* two-step thermal ALD cycle (NiCp(NO) / Al(C2H5)3) depositing NiAl on Al-terminated NiAl(100), doses: 10 Pa for 2 s then 100 Pa for 10 s, with 5 s purges: a mean-field microkinetic model on rev-vdW-DF2 (worse than guessing on published processes) (remark: this model missed its lab check; growth from the precursor alone may be false; the precursor already loosens a ligand as it lands; the model has no sink for the precursor's carbon, so any that stays limits growth; saturation is unsure, as dense layers rebuild the surface; no growth of NiAl, with solid C favoured; that may be false, as this functional puts deposition too far uphill; the co-reactant alone keeps depositing its own metal) net Al atom uptake per ALD cycle at 100 °C 0.00 atoms/nm², net Ni atom uptake per ALD cycle at 100 °C 0.00 atoms/nm², net Al atom uptake per ALD cycle at 200 °C 0.00 atoms/nm², net Ni atom uptake per ALD cycle at 200 °C 0.00 atoms/nm², net Al atom uptake per ALD cycle at 300 °C 0.00 atoms/nm², net Ni atom uptake per ALD cycle at 300 °C 0.00 atoms/nm²
* thermal ALD of CuAl2 on Al/Cu-terminated θ-CuAl2(101) from Cu(P(CH3)3)(acac), then Al(N(CH3)2)3, then H2, doses: 10 Pa for 2 s then 100 Pa for 10 s then 100 Pa for 10 s, with 5 s purges, acac: acetylacetonate: a mean-field microkinetic model on optB88-vdW//rev-vdW-DF2 (worse than guessing on published processes) (remark: this model missed its lab check; growth from the precursor alone may be false; the precursor already loosens a ligand as it lands; the model has no sink for the precursor's carbon, so any that stays limits growth; saturation is unsure, as dense layers rebuild the surface; no growth of CuAl2, with solid C favoured; that may be false, as this functional puts deposition too far uphill; the co-reactant alone keeps depositing its own metal; not yet steady) net Al atom uptake per ALD cycle at 300 °C -0.0093 atoms/nm², net Cu atom uptake per ALD cycle at 300 °C 0.018 atoms/nm²